Simulation summary

RuB (P-6m2), B migration by the vacancy mechanism, path: the easiest by r2SCAN on a learned potential's paths -> migration barrier 0.81 eV